{"compound": "GeRhZr", "space_group": "Pnma", "system": "r2SCAN-relaxed structure, b < a < c", "method": "HSE06 + Boltzmann transport with a constant mean free path", "remark": "the same calculation in r2SCAN missed its lab check", "apparent carrier density from the size of the mean Hall coefficient at 295 K [×10²² cm⁻³]": 13.1, "Hall mobility at 295 K per nm of mean free path [cm²/(V s)]": 0.274}
{"compound": "lead zirconate titanate 50/50 (Pb2ZrTiO6)", "space_group": "R3m", "system": "Ti-site C", "method": "DD-RSH-CAM", "remark": "this charge state isn't settled", "distance from the C atom to its nearest neighbour, O (charge +2) [Å]": 1.25, "displacement of the C atom from the lattice site (charge +2) [Å]": 1.21, "distance from the C atom to its nearest neighbour, O (charge 0) [Å]": 1.27, "displacement of the C atom from the lattice site (charge 0) [Å]": 1.05, "distance from the C atom to its nearest neighbour, O (charge -2) [Å]": 1.38, "displacement of the C atom from the lattice site (charge -2) [Å]": 1.45}
{"compound": "Al(EtCp) adsorbed on Al/Co-terminated CoAl(110)", "method": "detailed balance with unit sticking on optB88-vdW//rev-vdW-DF2", "remark": "the same calculation in rev-vdW-DF2 missed its lab check on binding energies", "log10 of the desorption rate constant in s⁻¹ (200 °C)": -15.1, "log10 of the desorption rate constant in s⁻¹ (300 °C)": -9.4, "log10 of the desorption rate constant in s⁻¹ (400 °C)": -5.4}
{"compound": "wurtzite AlN with Gd on 8.33% of the cation sites", "system": "(0001) film at +2% biaxial strain, one quasi-random Al44Gd4N48 cell", "method": "r2SCAN+rVV10", "volume per cation site [Å³]": 22.46, "c/a ratio": 1.536, "mean internal parameter u": 0.3903, "mean in-plane stress (positive if tensile) [GPa]": 7.7}
{"compound": "dissociative electron capture by gaseous SiOF2 to give SiOF + F⁻", "method": "r2SCAN-D4//ωB97X-D3(BJ)", "remark": "not checked against measurements", "thermochemical threshold energy at 0 K [eV]": 2.75}
{"compound": "slab model of the orthorhombic Pca21 Hf0.5Zr0.5O2 (100) surface (free-standing, 3 cation layers)", "system": "polar c axis, alternating Hf/Zr layers, bare surfaces named for the polarization before relaxation", "method": "r2SCAN+rVV10", "remark": "not checked against measurements; the film left that phase as it relaxed, and what it became depends on the search", "spacing between cation layers 1 and 2 (counted from the polarization's positive face) [Å]": 2.688, "spacing between cation layers 2 and 3 (counted from the polarization's positive face) [Å]": 2.699}
{"compound": "reaction MoCp2* + O* → Mo(Cp)* + cyclo[CH(O)CHCHCHCH]* on Mo(110)", "method": "r2SCAN+rVV10//rev-vdW-DF2", "remark": "the same calculation in rev-vdW-DF2 missed its lab check; only an estimate, as no saddle converged", "activation barrier from the separately adsorbed reactants [eV]": 2.18}
{"compound": "Si(001)–SiO2 interface", "system": "O atom (bonded to 2 Si at 1.57 to 1.80 Å with an angle of 144°; 3.6 Å from the defect's centre; 3.1 Å into the amorphous SiO2 from the interface) at an O dangling bond (backed by one Si) (charge -1; 4.0 Å into the amorphous SiO2 from the interface) in a stack", "method": "HSE06 ΔSCF", "remark": "atoms' shifts narrowly missed their lab check; one small model of the interface", "core-level O 1s binding-energy shift (relative to the mean line inside the amorphous SiO2 without the defect) [eV]": -2.62}
{"compound": "InGaZnO4 in the amorphous state", "system": "O vacancy (charge +1)", "method": "r2SCAN meta-GGA", "remark": "not checked against measurements; a learned potential made the glass; such forms are almost never the stable ones; most sites may ionize in a larger cell; some sites ionize in HSE06", "standard deviation of the whole ESR pattern from In, Ga and H hyperfine splittings (mean over 53 sites) [mT]": 182.2, "standard deviation of the whole ESR pattern from In, Ga and H hyperfine splittings (lowest of 53 sites) [mT]": 8.9, "standard deviation of the whole ESR pattern from In, Ga and H hyperfine splittings (highest of 53 sites) [mT]": 476.4, "scatter (1σ) of the standard deviation of the whole ESR pattern from In, Ga and H hyperfine splittings (over 53 sites) [mT]": 138.3}
{"compound": "the Al adatom on fcc Al(100)", "system": "ideal cut", "method": "RPBE + transition-state theory with r2SCAN vibrations", "remark": "the same calculation in r2SCAN missed its lab check", "log10 of the defect's own diffusion coefficient in cm²/s at 300 °C": -5.0, "log10 of the surface mass-transport diffusivity δD in cm³/s at 100 °C": -18.6, "log10 of the surface mass-transport diffusivity δD in cm³/s at 300 °C": -15.8, "log10 of the surface mass-transport diffusivity δD in cm³/s at 400 °C": -15.0}
{"compound": "amorphous Ga-Zn-O with Ga:Zn = 2:1", "system": "O atom (neighbours Ga at 1.80 Å (which has 4 O), Zn at 1.90 Å (4 O), Ga at 1.98 Å (5 O); 2.53 Å from the defect) at an O vacancy (charge +1; the missing O was bonded to 3 Ga; nearest metals Ga at 1.5 Å, Ga at 2.0 Å, Ga at 2.9 Å, Zn at 3.4 Å and Ga at 3.5 Å)", "method": "LAK on r2SCAN geometries", "remark": "not checked against measurements; a learned potential made the glass; this form is never the stable one in HSE06", "isotropic ¹⁷O hyperfine coupling [MHz]": -30.4, "principal ¹⁷O hyperfine value (smallest in size) [MHz]": -22.1, "principal ¹⁷O hyperfine value (middle in size) [MHz]": -22.5, "principal ¹⁷O hyperfine value (largest in size) [MHz]": -46.6}
{"compound": "F-terminated Si(111) with one F per top-layer Si atom", "system": "etch step (*Si)3SiF + F2(g) → (*Si)2SiF2 + *SiF (F2 breaking the Si-Si back bond), 1.15 nm^2 surface supercell", "method": "rev-vdW-DF2//r2SCAN+rVV10", "remark": "not checked against measurements", "reaction energy (from the separated reactants to the product) [eV]": -6.41}
{"compound": "strontium-doped HfO2, monoclinic P21/c polymorph, 6.25% cation-site substitution, 3.12% of O sites vacant as compensation", "system": "film constrained in plane to the (001) net of the polar phase, biaxially strained by +2%, own lowest-energy orientation, alloy modeled by one Hf30Sr2O62 SQS", "method": "r2SCAN+rVV10", "remark": "not checked against measurements", "mean static permittivity (at fixed strain)": 17.7, "static permittivity normal to the film (at fixed strain, with its long axis in the film's plane and its twofold axis in the film's plane)": 19.3, "mean optical permittivity": 4.45, "lowest principal static permittivity (at fixed strain)": 15.3, "middle principal static permittivity (at fixed strain)": 18.2, "highest principal static permittivity (at fixed strain)": 19.5}
{"compound": "aluminium nitride (AlN)", "space_group": "P63mc", "system": "intrinsic I2 fault on the (0001) plane, supercell of reduced length", "method": "r2SCAN meta-GGA", "remark": "this method missed its lab check on alloys", "fault energy [mJ/m²]": 206}
{"compound": "AlN:La (layered hexagonal, planarity enforced, 8.33% of all cation sites, alternate (0001) planes doped)", "system": "Al44La4N48 periodic cell, no epitaxial constraint, relaxed lattice", "method": "HSE06 on r2SCAN+rVV10 geometries", "remark": "this method missed its lab check", "calculated band gap (counting any defect levels) [eV]": 3.07}
{"compound": "V_O with added H near the a-Al2O3/a-InGaZnO4 interface", "system": "0.4 Å into the a-Al2O3 from interface 2", "method": "r2SCAN meta-GGA", "remark": "one site in one model; includes a wider rearrangement of the stack; not checked against measurements", "binding energy (positive if bound) relative to a free H atom (charge +1 before and after) [eV]": 3.52}
{"compound": "4H-SiC", "space_group": "P63mc", "system": "O on C's site next to P on C's site, in its lowest form at each charge", "method": "r2SCAN meta-GGA", "remark": "the pair may not be bound; its two charges lie on unlike sites or axes; not checked against measurements", "transition level above valence band (+3/+1) [eV]": 0.87, "pressure coefficient of the transition level's height above the valence band (+3/+1) [meV/GPa]": 5, "pressure coefficient of the transition level's depth below the conduction band (+3/+1) [meV/GPa]": -3}
{"compound": "wurtzite-type GaN(0001) layer contacted on both sides by grounded RhAl(110) electrodes", "system": "ferroelectric: 8 cation layers, single domain, electrodes: CsCl-type RhAl strained to the ferroelectric, interfaces: abrupt", "method": "r2SCAN+rVV10", "remark": "not checked against measurements; the electrode is strained by up to 7.4%", "out-of-plane polarization in the film's middle as a share of the bulk's [%]": 101}
{"compound": "gas-phase ion-pair dissociation e⁻ + SeH(CF3) → Se(CF3)⁺ + H⁻ + e⁻", "method": "CCSD(T)//ωB97X-D3(BJ)", "remark": "not checked against measurements", "thermochemical threshold energy at 0 K [eV]": 12.53}
{"compound": "N–Rb pair (neutral atoms, isolated)", "system": "lowest-energy electronic solution found, vs. two non-interacting atoms", "method": "scalar-relativistic ωB97M-V", "remark": "not checked against measurements", "interaction energy (0.15 Å apart) [eV]": 8687.5, "interaction energy (0.2 Å apart) [eV]": 5035.3, "interaction energy (0.25 Å apart) [eV]": 3259.9, "interaction energy (0.3 Å apart) [eV]": 2185.9, "interaction energy (0.35 Å apart) [eV]": 1497.3, "interaction energy (0.4 Å apart) [eV]": 1055.0}
{"compound": "initially bare Cu(111), after adsorbing 9.1 Br per nm²", "system": "reaction HBr(g) → Br(surface) + 1/2 H2(g), 0.66 nm² cell", "method": "r2SCAN+rVV10", "remark": "this method missed its lab check; a rebuilt layer, which a real surface needn't reach", "mean reaction energy (from zero up to this coverage) [eV]": -1.07}
{"compound": "CHCHC adsorbed on Ru/Si-terminated CsCl-type RuSi(110)", "method": "rev-vdW-DF2", "shortest bond from adsorbate C to surface Si [Å]": 1.84, "shortest bond from adsorbate C to surface Ru [Å]": 2.04, "longest C-C bond length within the adsorbate [Å]": 1.43, "C-H bond length within the adsorbate [Å]": 1.10}
{"compound": "180° DW on (11-20) in wurtzite-type BN", "system": "{11-20} inversion domain boundary, biaxially strained by +4% in the plane normal to [0001]", "method": "r2SCAN+rVV10", "mean bond length of B (inside a domain) [Å]": 1.603, "mean bond length of B (at the wall) [Å]": 1.596, "mean bond length of B (at the moving wall's transition state) [Å]": 1.590}
{"compound": "Si(OSiH3)3-CH3 + H2O2 reaction in water (Si–C bond oxidation, low-k OSG cluster model)", "system": "microsolvated by 3 additional H2O, c(etchant) = 1 mol/L, oxidation in multiple steps", "method": "r2SCAN-D4/SMD//B3LYP-D4", "remark": "this method missed its lab check", "Gibbs energy of the reactant complex relative to the separated reactants (25 °C) [kJ/mol]": 30.8, "Gibbs energy of the intermediate relative to the separated reactants (adduct, 25 °C) [kJ/mol]": 96.1, "Gibbs energy of the second transition state relative to the separated reactants (C-O forms, Si-C breaks and O-O breaks, 25 °C) [kJ/mol]": 122.7, "Gibbs energy of the product complex relative to the separated reactants (25 °C) [kJ/mol]": -308.6}
{"compound": "Ru(0001) (clean surface)", "system": "reaction [C5H6O2]H* + Hf(NEtMe)4 → [C5H6O2]Hf(NEtMe)3* + HNEtMe (Hf(NEtMe)4 = tetrakis(ethylmethylamido)hafnium) at a full inhibitor layer of acetylacetone (enol) (bound by Hacac → C5H7O2* + ½ H2; 2.5 per nm²), simulation cell cross-section 1.57 nm²", "method": "optB88-vdW//r2SCAN+rVV10", "remark": "not checked against measurements; the top may be a constrained point on the way into the layer", "transition-state energy (relative to the separated reactants) [eV]": -0.71, "activation barrier (from the adsorbed state) [eV]": 0.71}
{"compound": "Si2Cl6 adsorbed on Si-terminated C54-TiSi2(111)", "method": "detailed balance with unit sticking on rev-vdW-DF2", "remark": "this method missed its lab check on binding energies", "log10 of the desorption rate constant in s⁻¹ (200 °C)": 12.4, "log10 of the desorption rate constant in s⁻¹ (300 °C)": 13.1, "log10 of the desorption rate constant in s⁻¹ (400 °C)": 13.6}
{"compound": "amorphous Al2O3 with 7.2 OH per nm²", "system": "bis(ethylcyclopentadienyl)ruthenium adsorbed on a full inhibitor layer of ethanol (bound by EtOH + OH* → C2H5O* + H2O; 5.4 per nm²), 1.11 nm² cell, gas at 10 Pa", "method": "transition-state theory on optB88-vdW//r2SCAN+rVV10", "remark": "not checked against measurements; one patch of a glass that a learned potential made; the slab has a lower form; with estimated vibrations", "log10 of the equilibrium fractional coverage by the intact molecule, ignoring reactions (250 °C)": -5.6}
{"compound": "clean Si(001)-2×1, with its top layer of Sb", "system": "reaction In (adatom) + Sb (top layer) → In (top layer) + Sb (adatom) (incorporation of an adatom), slab area 2.36 nm² per cell", "method": "r2SCAN+rVV10", "mean length of the In atom's bonds to the host (in the top layer) [Å]": 2.60}
{"compound": "amorphous In-Zn-O with In:Zn = 2:1", "system": "O atom (bonded to 4 In; 3.26 Å from the defect) at an O vacancy holding two H (charge +2; as one H on metal and a hydroxyl; the missing O was bonded to 4 In; nearest metals In at 2.1 Å, In at 2.2 Å, In at 2.7 Å, In at 3.1 Å and In at 3.5 Å)", "method": "LAK on r2SCAN geometries", "remark": "such values missed their lab check; a learned potential made the glass", "quadrupole coupling C_Q of ¹⁷O [MHz]": 1.22}
{"compound": "the aqueous reaction HF + GeH3(GeH3) → GeH2F(GeH3) + H2", "system": "undissociated molecules at 1 mol/L in pure water, no explicit solvent", "method": "LC-ωPBE-D3(BJ)/SMD//B3LYP-D4", "remark": "checked against only a few measurements; the continuum hydrates HF too weakly", "Gibbs energy of reaction at 25 °C [kJ/mol]": -25.3}
{"compound": "single Na atom on free-standing monolayer 1H-MoS2 with a V_MoS3 vacancy complex (one Mo and three neighbouring S, cut from the upper face)", "method": "r2SCAN+rVV10", "remark": "not checked against measurements", "barrier to pass through the sheet from where it lands (from above) [eV]": 1.73, "barrier to pass through the sheet from where it lands (from below) [eV]": 1.74}
{"compound": "Al3Ti", "space_group": "I4/mmm", "system": "(211) surface, outer planes as cut: Ti/Al/Al/Al at depths of 0.0/0.4/0.8/1.3 Å, axes: 3.8 × 3.8 × 8.6 Å", "method": "RPBE//rev-vdW-DF2", "remark": "not checked against measurements", "surface energy (at mid-range chemical potentials) [J/m2]": 1.99}